Calculated properties

Q: What does r2SCAN give for the Σ3 (110)/(114)[1-10] asymmetric tilt grain boundary in diamond-cubic Si (remark: from thin grains and few k-points, so it can be tenths of an eV off; may depend on the cell's size)?
A: The topmost occupied level with respect to the bulk VBM is 0.16 eV and the lowest empty level relative to the bottom of the bulk conduction band is -0.06 eV.

Task: estimate the PBEsol result for the Σ51 (117)[1-10] symmetric tilt grain boundary in diamond-cubic C (remark: from thin grains and few k-points, so it can be tenths of an eV off; a lower structure may exist; the cell has a built-in field).
Answer: topmost occupied level with respect to the bulk VBM -0.36 eV and lowest empty level relative to the bottom of the bulk conduction band -0.64 eV